We ran rev-vdW-DF2 on the step HCOOH* + F* → HCOO* + HF* on Ru(0001) with a preadsorbed F coverage of 11.8 nm⁻² (1.02 nm² cell) (remark: this method missed its lab check on clean surfaces' barriers; only an estimate, as no saddle converged; it binds differently on the clean surface) and found that its change in transition-state energy from the clean surface, with both energies relative to the gas is 1.63 eV.
We ran rev-vdW-DF2 on an ordered monolayer of the alkyne C12H5F17 (R-C≡CH → RCC* + ½ H2, R = 1H,1H,2H,2H-perfluorodecyl) on bare Ir(111) surface (2.62 molecules per nm², 1 per cell) and found that its N_gauche in the tails is 0 per cell, its average number of bonds formed with the substrate is 5 per molecule and its average adsorbate–substrate bond length d(C–Ir) is 2.15 Å.
When the reaction Ti(CH3)2Cp2* → Ti(cyclo[CCHCHCHCH])(CH3)2(Cp)* + H* on Si-terminated C54-TiSi2(111) precovered with 7.7 CH3 per nm² (1.82 nm² cell) is calculated with RPBE//rev-vdW-DF2 (remark: the surface itself rearranges; the clean surface was searched harder than the layer), the change in transition-state energy from the clean surface, with both energies relative to the gas is 2.25 eV.
We ran HSE06 on r2SCAN geometries on B in an interstitial site at the Si core of the sessile vacancy-type Frank partial in SiC in P6_3mc, No. 186 (4H polytype, Burgers vector 1/4[0001], line along ⟨11-20⟩, fault plane (0001), lowest core structure found, one defect per 12.3 Å of line) (remark: the same calculation in r2SCAN missed its lab check in Si; the clean core has a lower form, which was corrected for) and found that its defect–dislocation interaction energy, attraction counted as positive, Fermi energy 0.59 eV above the valence band edge is 2.67 eV and its defect–dislocation interaction energy, attraction counted as positive, Fermi energy 2.27 eV above the valence band edge is 4.85 eV.